orthorhombic KScSn2O6 in Amm2, no. 38, at 4 GPa by PBE0 => calculated smallest direct gap 5.032 eV
trigonal Hg3SSeTe in P3m1, no. 156 by PBE (remark: doubtful) => formation energy -0.14 eV/atom